Simulation summary

Crystal  System  Theory  Remark  Piezoelectric charge coefficient (d33) [pm/V]  Piezoelectric charge coefficient (d31) [pm/V]  Piezoelectric charge coefficient (d32) [pm/V]  Piezoelectric charge coefficient (d15) [pm/V]  Piezoelectric charge coefficient (d24) [pm/V]  d33,f piezo coefficient of a clamped thin film (c-axis direction) [pm/V]
polar orthorhombic (Pca21) Hf0.5Zr0.5O2 with Sn on 6.25% of the cation sites and uncompensated vacancies on 3.12% of the O sites  stress-free, one quasi-random Hf15Zr15Sn2O62 cell, single domain, axis 1 the long one and 3 along the polarization as counted from fluorite  r2SCAN meta-GGA  not checked against measurements  -1.0  -4.6  -3.1  -5.0  7.6  -3.17